First-principles data

Task: estimate the PBEsol result for a C monomer on Zr(0001) (remark: the same calculation in r2SCAN+rVV10 missed its lab check on barriers; the adatom is metastable, as it's lower once it enters or rearranges the surface; it may sink or react before it hops).
Answer: minimum activation energy for surface diffusion by hopping 0.756 eV

Task: estimate the optB88-vdW//rev-vdW-DF2 result for Cl adatom on Ir(111) already carrying 3.9 N atoms/nm² (1.03 nm² cell) (remark: the same calculation in rev-vdW-DF2 missed its lab check on clean surfaces).
Answer: E_ads (negative if bound) -2.79 eV and ΔΔE_ads vs. clean surface (positive = weaker binding) 0.33 eV